ωB97M-V//ωB97X-D3(BJ) run on gaseous HfHCl2⁻, singlet, anion of: dichlorohydridohafnium finished: Eel(S = 1) − Eel(S = 0) = 0.25 eV
PBE0-D3(BJ)//ωB97X-D3(BJ) run on gaseous La(OH)2⁻, singlet, anion of: dihydroxolanthanum finished: Eel(S = 1) − Eel(S = 0) = 0.33 eV
r2SCAN-D4//ωB97X-D3(BJ) run on gaseous Ru(CO)2(N2), name: dicarbonyl(dinitrogen)ruthenium finished: Eel(S = 1) − Eel(S = 0) = 0.32 eV
ωB97M-V//ωB97X-D3(BJ) run on gaseous Zr(NEtMe)2, name: bis(ethylmethylamido)zirconium (remark: a ground state's spin is unsure; spin-contaminated) finished: Eel(S = 1) − Eel(S = 0) = 0.14 eV
B2GP-PLYP-D3(BJ)//ωB97X-D3(BJ) run on gaseous Ir(CO)(PH3)⁺, singlet, cation of: carbonyl(phosphine)iridium finished: Eel(S = 1) − Eel(S = 0) = 0.59 eV
ωB97M-V//ωB97X-D3(BJ) run on gaseous ReOF4⁻, singlet, anion of: tetrafluorooxorhenium finished: Eel(S = 1) − Eel(S = 0) = 0.38 eV
B2GP-PLYP-D3(BJ)//ωB97X-D3(BJ) run on gaseous Ta(SH)3, name: tris(sulfanyl)tantalum (remark: a ground state's spin is unsure; the neutral has a lower form) finished: Eel(S = 1) − Eel(S = 0) = 0.11 eV
ωB97M-V//ωB97X-D3(BJ) run on gaseous RhBr4⁺, singlet, cation of: rhodium tetrabromide finished: Eel(S = 1) − Eel(S = 0) = 0.19 eV, quintet-state electronic energy relative to the singlet state = 0.42 eV
ωB97M-V//ωB97X-D3(BJ) run on gaseous Ti(NMe2)(OH)2⁻, singlet, anion of: (dimethylamido)dihydroxotitanium (remark: a ground state's spin is unsure) finished: Eel(S = 1) − Eel(S = 0) = 0.14 eV
B2GP-PLYP-D3(BJ)//ωB97X-D3(BJ) run on gaseous RuO2(OH)⁻, singlet, anion of: hydroxodioxoruthenium finished: Eel(S = 1) − Eel(S = 0) = 0.49 eV
r2SCAN-D4//ωB97X-D3(BJ) run on gaseous Zr(NH2)2, name: diamidozirconium (remark: a ground state's spin is unsure) finished: Eel(S = 1) − Eel(S = 0) = -0.05 eV
ωB97M-V//ωB97X-D3(BJ) run on gaseous IrCl2(NH2), name: amidodichloroiridium finished: Eel(S = 1) − Eel(S = 0) = 0.30 eV